Simulation summary

m-ZrO2, Ir_Zr, net spin 1 μB at charge -4 and 0 μB at charge -5 / DD-r²SCAN (remark: it has rearranged away from the named sites; one charge is never the lowest (negative U); such values missed their lab check) / ΔE_rel at q = -4, initial geometry q = -5: 1.07 eV / Huang–Rhys factor S for relaxation in charge state -4 from the geometry of charge state -5: 36 / effective vibrational energy ħΩ of the charge -4 state along the -4/-5 configuration coordinate: 24 meV / ΔE_rel at q = -5, initial geometry q = -4: 1.03 eV / Huang–Rhys factor S for relaxation in charge state -5 from the geometry of charge state -4: 35 / effective vibrational energy ħΩ of the charge -5 state along the -4/-5 configuration coordinate: 24 meV
AlN, H_i-Mg_Al, net spin 1 μB at charge +1 and 0 μB at charge 0 / r2SCAN (remark: one charge would lose its carrier to a band; from an extrapolated curve; such values missed their lab check) / ΔE_rel at q = +1, initial geometry q = 0: 0.29 eV / Huang–Rhys factor S for relaxation in charge state +1 from the geometry of charge state 0: 3.9
zinc-blende GaAs (F-43m), Na on Ga's site, net spin 0 μB at charge 0 and 1 μB at charge -1 / DD-r²SCAN (remark: the spin is unsure; may be a broken-symmetry spin state; from an extrapolated curve; such values missed their lab check) / ΔE_rel at q = 0, initial geometry q = -1: 0.13 eV / Huang–Rhys factor S for relaxation in charge state 0 from the geometry of charge state -1: 14
Si, Cu_i-Sn_Si, net spin 0 μB at charge +1 and 1 μB at charge 0 / HISS (remark: depends on the cell's size; such values missed their lab check) / ΔE_rel at q = +1, initial geometry q = 0: 0.01 eV / Huang–Rhys factor S for relaxation in charge state +1 from the geometry of charge state 0: 0.24 / effective vibrational energy ħΩ of the charge +1 state along the +1/0 configuration coordinate: 33 meV / ΔE_rel at q = 0, initial geometry q = +1: 0.01 eV / Huang–Rhys factor S for relaxation in charge state 0 from the geometry of charge state +1: 0.24 / effective vibrational energy ħΩ of the charge 0 state along the +1/0 configuration coordinate: 32 meV